First-principles data

GaAs, vacancy on the Ga sublattice complexed with a vacancy on the As sublattice (V_Ga–V_As), charge -2, atom: As with 3 Ga at 2.41 to 2.42 Å, 2.2 Å from the defect by r2SCAN ΔSCF (remark: such values missed their lab check; one k-point can split like atoms by about 0.3 eV) => As 3d core-level shift relative to the perfect crystal -1.19 eV, initial-state contribution to the As 3d core-level shift relative to the perfect crystal -1.19 eV, core-hole screening component of the arsenic 3d XPS chemical shift vs. the defect-free crystal 0.00 eV